DFT results

When Cu(OH)F (P212121, #19) is calculated with r²SCAN+rVV10, the enthalpy of formation is -1.34 eV atom⁻¹.